Computed values

[r2SCAN] diamond cubic silicon (Fd3̄m), Cu_{Si}, lowest formation energy configuration for each q (remark: the spin is unsure): relaxation volume (charge 0) = -3.8 Å³, slope of the formation energy with tensile biaxial strain in the (001) plane (charge 0, minimum over orientations) = -29 meV/%, slope of the formation energy with tensile biaxial strain in the (001) plane (charge 0, maximum over orientations) = 145 meV/%, slope of the formation energy with tensile strain under uniaxial stress along [110] (charge 0, minimum over orientations) = -14 meV/%, slope of the formation energy with tensile strain under uniaxial stress along [110] (charge 0, maximum over orientations) = 68 meV/%
[PBEsol] L12 scandium trialuminide, V_{Sc} (remark: not checked against measurements): relaxation volume = -5.7 Å³, slope of the formation energy with tensile biaxial strain in the (001) plane = 51 meV/%, slope of the formation energy with tensile strain under uniaxial stress along [100] = 21 meV/%